{"compound": "bare Ru(0001)", "system": "reaction [C3H8N]* + HfCl4 → Cl* + [C3H8N]HfCl3* at a full inhibitor layer of trimethylamine (bound by NMe3 → C3H8N* + ½ H2; 3.2 per nm²), 1.57 nm² cell", "method": "optB88-vdW//r²SCAN+rVV10", "remark": "not checked against measurements", "ΔE, separated reactants → adsorbed products [eV]": -0.96}
{"compound": "CO2(a) → CO(a) + O(a) on the Mo(110) surface with a preadsorbed oxygen density of 10.7 atoms/nm²", "system": "1.12 nm² cell", "method": "optB88-vdW//rev-vdW-DF2", "remark": "not checked against measurements; the layer has a lower arrangement that the search missed", "reaction energy with each species adsorbed separately [eV]": -1.89}